With r2SCAN+rVV10, we obtain for La6YS8 (space group Fm-3m, No. 225) a ΔEf of -2.5 eV atom⁻¹.
With r²SCAN, we obtain for TiZn2Sn (space group P4/mmm, No. 123) a density of 7.46 g/cm^3, an energy above the lowest-energy combination of other phases of 31 meV/atom, a cohesive energy (E_coh) of 2.93 eV atom⁻¹ and a density of states at the Fermi level of 0.30 per eV per atom.
With r²SCAN, we obtain for PtSnS (space group P213, No. 198) (temperature: 300) a c-axis phonon thermal conductivity κph at T = 300 K (Boltzmann transport equation, r²SCAN meta-GGA) of 12.51 W m-1 K-1 and a lattice thermal conductivity enhancement on isotopic purification at 300 K (r2SCAN) of 3.4 %.
Calculations on KNi2CoO6 (space group Cmcm, No. 63) (temperature: 300, mass of: K, mass: 87.6) with Boltzmann equation in r2SCAN+U, with K's mass set to 87.6 yield a r2SCAN+U Boltzmann-transport lattice thermal conductivity κ_lat at 300 K, averaged over x, y and z, with the mass of one element artificially changed of 42.53 W m-1 K-1, a largest principal value of the r2SCAN+U BTE lattice thermal conductivity tensor at 300 K after mass substitution on one element of 68.10 W m-1 K-1, a lattice thermal conductivity along the least conductive direction at 300 K (BTE, r2SCAN+U, atomic mass of one element modified) of 1.48 W m-1 K-1, a ratio of κph in the most conductive direction to that in the least conductive at 300 K with one element assigned a different mass (BTE, r2SCAN with Hubbard U) of 46.13, a r2SCAN+U BTE mean phonon thermal conductivity κph at 300 K with no isotope disorder and the mass of one element substituted of 46.49 W m-1 K-1 and an average frequency-normalised phonon broadening at 300 K from Boltzmann transport in r2SCAN+U with a modified mass for one element of 0.67 %.